aqueous reaction H3PO4 + [Si(O)(OSiH3)3]⁻ → [Si(O)(OSiH3)2(OP(O)(OH)2)]⁻ + SiH3(OH), non-ionized species at 1 mol·L⁻¹ in pure water, solvent not modeled explicitly by ωB97M-V/SMD//B3LYP-D4 (remark: checked against only a few measurements) → reaction free energy at 25 °C -66.1 kJ/mol, electronic energy change of the reaction -74.2 kJ/mol
amorphous indium gallium oxide with an atomic In:Ga ratio of 2:1, In atom (bonded to 5 O; 3.51 Å from the defect) at an O vacancy holding one H (charge -1; as H on metal; the missing O was bonded to 2 In and 1 Ga; nearest metals Ga at 1.8 Å, In at 2.0 Å, In at 2.4 Å, In at 3.4 Å and In at 3.5 Å) by DFT-r2SCAN (remark: not checked against measurements; a learned potential made the glass; it may ionize in a larger cell; metals trap two of the electrons, and in HSE06 such forms are almost never as stable as charge +1; includes a lasting rearrangement of the glass; without the cell's charged background, about 0.2 eV higher per unit of positive charge; with the core hole its sign may differ) → initial-state In 1s binding energy relative to the average for indium in the defect-free film 0.39 eV, initial-state In 1s core-level binding energy shift relative to the same atom in the defect-free structure 0.06 eV
α-cristobalite SiO<sub>2</sub>(101) slab with 4.9 single Si–OH groups per square nanometer of surface, reaction Zn-O-H* + LaCp3 → Zn-O-La(C5H5)2* + CpH (next cycle's ligand exchange; following O-H* + ZnMe2 → O-ZnMe* + CH4 and then O-ZnMe* + H2O → O-Zn(OH)* + CH4; the grafted Zn is bonded to one O and one OH of the surface), 1.63 nm² surface cell by r2SCAN+rVV10 (remark: other bonds change too) → change in the slab's outward dipole per supercell on going from the initial surface to the saddle point 0.76 e Å, E<sub>HOMO</sub> (slab, vs. vacuum, after reaction, any gas product removed) -5.73 eV, lowest unoccupied orbital energy of the slab on the vacuum scale after the step, once any gaseous product has left -1.73 eV, change in outward dipole moment per cell from the pre-reaction to the post-reaction surface (any gaseous product removed) 0.49 e Å
InP (P6<sub>3</sub>mc), wurtzite, (10-10)[-12-10] shear, all other stress components relaxed by DFT-r2SCAN → smallest indium–phosphorus separation at maximum stress between atoms that were neighbours at zero strain 2.52 Å, length of the longest original In–P bond at the stress maximum 2.65 Å
bare (111) surface of cubic bixbyite In<sub>2</sub>O<sub>3</sub>, surface In atom (bonded to 5 O, and to F of the adsorbate; 1.2 Å below the adsorbate-free surface's top heavy atom; one of 4 alike) beside reacted MoF6 (split into F5MoO (with O from the slab, on In) and F (on In)), at a coverage of 0.56/nm² by HSE06 ΔSCF on r2SCAN+rVV10 geometries (remark: its lab check passed, but had no case like this; its calibration, in a metal, may not carry over; other products may be lower) → In 3d5/2 binding energy (referenced to the vacuum level of the adsorbate-free surface, calibrated to one measured line) 449.59 eV
zinc-blende GaP (F-43m), O on P's site next to Zn on Ga's site, charge -1, spin 1/2, about Cs symmetry, nucleus: P with 4 Ga at 2.35 to 2.39 Å, 2.39 Å from the atom with the most spin by DFT-HSE06 (remark: this charge is never the stable one) → integrated spin magnetization in the atom's Voronoi volume 0.056 electrons, PAW-sphere s spin population of the atom 0.005 electrons, p contribution to the site's PAW-sphere spin magnetisation 0.019 electrons, integrated d spin density inside the atomic PAW sphere 0.004 electrons
gaseous FeI(CO), name: carbonyliodoiron by binary-encounter-Bethe (BEB) theory on G0W0 levels//ωB97X-D3(BJ) (remark: not checked against measurements) → total ionization cross section at an incident electron energy of 70 eV 11.9 Å², total ionization cross section at an incident electron energy of 100 eV 11.7 Å², total ionization cross section at an incident electron energy of 200 eV 9.70 Å², total ionization cross section at an incident electron energy of 500 eV 5.99 Å², total ionization cross section at an incident electron energy of 1000 eV 3.73 Å²
HfSi<sub>2</sub> (Cmcm), unsupported 2.43-nm-thick nanosheet with (010) faces, made, atomic layers: 16, termination: Si on Hf (both faces), unrelaxed first interlayer spacing: 2.10 Å, temperature: 300 K, current direction: [001] by PBEsol + non-self-consistent spin-orbit coupling on rescaled r2SCAN geometries (remark: not checked against measurements) → G<sub>ball</sub>/W (ΔE<sub>F</sub> = -0.2 eV) 15.5 G₀/nm, G<sub>ball</sub>/W (ΔE<sub>F</sub> = -0.1 eV) 14.6 G₀/nm, G<sub>ball</sub>/W (ΔE<sub>F</sub> = +0.1 eV) 12.0 G₀/nm, G<sub>ball</sub>/W (ΔE<sub>F</sub> = +0.2 eV) 12.5 G₀/nm
saddle point for the gas-phase HfFI<sub>3</sub> + HI → HfI<sub>4</sub> + HF protonolysis reaction, on the singlet potential energy surface by ωB97X-D3(BJ) → forming H–F bond length 1.26 Å, Mayer bond index for the forming H-F bond 0.31
monoclinic ZrO<sub>2</sub>, La-on-Zr substitution adjacent to a Cl-on-O substitution, charge +1, spin 1/2, on the O site with 3 Zr at a mean 2.09 Å, about C1 symmetry, nucleus: Zr with 6 O at 2.04 to 2.23 Å and 1 Cl at 2.60 Å, 4.94 Å from the atom with the most spin by PBEsol on HSE06 geometries (remark: this charge is never the stable one) → ⁹¹Zr nuclear quadrupole coupling constant (NQCC) -42.9 MHz, integrated spin magnetization in the atom's Voronoi volume 0.017 electrons
HfN (Fm-3m), solute Be atoms, chemical-potential range limited by precipitation of the pure elements or by vacancies forming spontaneously, without other compounds as competing phases by PBEsol on r2SCAN geometries (remark: not checked against measurements) → Q<sub>int</sub> (equilibrium, Hf-rich, from the most stable site) 5.23 eV, Q<sub>int</sub> (equilibrium, N-rich, from the most stable site) 6.15 eV
zinc-blende GaAs (F-43m), H interstitial defect adjacent to a Sn-on-Ga substitution, charge +1, spin 1/2, about C3v symmetry, nucleus: Ga with 4 As at 2.45 to 2.47 Å, 6.91 Å from the atom with the most spin, mean of 3 alike by r2SCAN on HSE06 geometries (remark: this charge is never the stable one) → integrated spin magnetization in the atom's Voronoi volume 0.002 electrons